DFT results

Calculations on C8H10N14O4 in P-1 (+2% biaxial strain in the (001) plane) with r2SCAN+D3(BJ) (remark: doubtful) yield a conduction-band effective mass of 4.19 m₀.

Calculations on C₂H₆Hg₂O₆S₂ in C2/c with HSEsol+SOC yield a conduction-band effective mass of 0.64 m₀.

With SCAN+rVV10, we obtain for AGS (AgGaS₂) in P3m1 (-1.5% uniaxial deformation along [112̄0]) (remark: doubtful: the cells may differ in a second way, such as a distortion that only some of them made, so their differences needn't come from the stated change) a conduction-band effective mass of 0.46 m₀.

Calculations on RbZn2I5 in C2 with AM05 yield a conduction-band effective mass of 0.38 m₀.

Calculations on La₂PbI₂ in R3̄m (+0.5% (001) biaxial strain) with PBEsol+D3(BJ) (remark: doubtful: the gap is so narrow that the bands may be inverted) yield a conduction-band effective mass of 0.31 m₀.

With HSE06+D3(BJ), we obtain for C₄H₂N₁₀O₇ in Pc (under an applied pressure of 6 GPa) (remark: doubtful) a conduction-band effective mass of 3.61 m₀.

With HISS+SOC, we obtain for ordered Hf₀.₅Ti₀.₅S₂ in P3̄m1 a conduction-band effective mass of 0.95 m₀.

With DFT (PBEsol), we obtain for BaPdO₃ in P6₃mc (at the lattice parameters of CaPdO₃) a conduction-band effective mass of 1.03 m₀.

With DFT-LDA, we obtain for Li₄HF₃ in Pm3̄m (+0.75% uniaxial deformation along [111]) (remark: doubtful) a conduction-band effective mass of 1.31 m₀.

With MVS, we obtain for Mn₂GeBr₆ in C2/m (remark: doubtful) a conduction-band effective mass of 1.61 m₀.

Calculations on ordered Ga₀.₆Al₀.₄P₀.₈As₀.₂ in R3m with AM05 yield a conduction-band effective mass of 0.36 m₀.

With vdW-DF2, we obtain for CsCl-type CsBr in Pm-3m a conduction-band effective mass of 0.32 m₀.

With r2SCAN meta-GGA, we obtain for ordered Cd₀.₄Hg₀.₆S₀.₈Se₀.₂ in Imm2 a conduction-band effective mass of 0.04 m₀.

With DFT (PBEsol), we obtain for Y4GaInN6 in C2/m a conduction-band effective mass of 0.36 m₀.

Calculations on Ba₂CeSnO₆ in Fm3̄m with HISS yield a conduction-band effective mass of 2.96 m₀.

Calculations on Sc₂GeO₄ in R3̄m (under an applied pressure of 1.5 GPa) with r2SCAN meta-GGA yield a conduction-band effective mass of 0.62 m₀.

Calculations on Cs₂TlAlCl₆ in Fm3̄m (+0.75% (111) biaxial strain) with r2SCAN meta-GGA (remark: doubtful) yield a conduction-band effective mass of 0.46 m₀.

With MS-PBEl, we obtain for Si2H2Cl4 in P21/c (remark: doubtful) a conduction-band effective mass of 2.02 m₀.

Calculations on tetragonal perovskite strontium tin oxide with DFT (PBEsol) yield a conduction-band effective mass of 0.29 m₀.

With r2SCAN+rVV10, we obtain for Ge₂ZrF₈ in C2/m (+0.5% uniaxial deformation along [010]) (remark: doubtful: differences from other cells or methods may come from unequal k-meshes, smearings or other settings) a conduction-band effective mass of 1.79 m₀.

With DFT-LDA, we obtain for Na2AuCuSe2 in C2/m (remark: doubtful: the gap is so narrow that the bands may be inverted) a conduction-band effective mass of 0.23 m₀.

With DFT (PBEsol), we obtain for CsGeTaS₅ in P1̄ (under an applied pressure of 2 GPa) (remark: doubtful) a conduction-band effective mass of 0.31 m₀.

With DFT (PBEsol), we obtain for Cd₅OTe₄ in I4̄m2 (under an applied pressure of 0.5 GPa) a conduction-band effective mass of 0.05 m₀.

With DFT (PBEsol), we obtain for Li₄CuBr₅ in R3m a conduction-band effective mass of 0.33 m₀.

With PBEsol+D3(BJ), we obtain for ordered PbCd₂Se₁.₅Te₁.₅ in Cm (under an applied pressure of 3 GPa) a conduction-band effective mass of 0.44 m₀.

With r2SCAN meta-GGA, we obtain for barium metaniobate (BaNb₂O₆) in Pmma (+2.4% (001) biaxial strain) (remark: doubtful: the result may have an error that comes from the set-up or the analysis) a conduction-band effective mass of 0.69 m₀.

With DFT-LDA, we obtain for strontium sulphide (SrS) in Pm3̄m (under an applied pressure of 4.5 GPa) a conduction-band effective mass of 0.31 m₀.

Calculations on BaAl₂ZrO₆ in P4/mmm with mBJ yield a conduction-band effective mass of 0.82 m₀.

Calculations on C7H8Te in P21 (on the lattice of C7H8Se) with r2SCAN+rVV10 (remark: doubtful) yield a conduction-band effective mass of 2.27 m₀.

Calculations on LiNb13O33 in C2/m (+2.25% shear strain between [100] and [010]) with DFT (PBEsol) (remark: doubtful: the cells may differ in a second way, such as a distortion that only some of them made, so their differences needn't come from the stated change) yield a conduction-band effective mass of 0.83 m₀.

With r2SCAN+D4, we obtain for C26H16Te2 in P2/c a conduction-band effective mass of 6.62 m₀.

Calculations on Ba₂LaSbO₆ in R3̄ (-1% (0001) biaxial strain) with rSCAN yield a conduction-band effective mass of 0.68 m₀.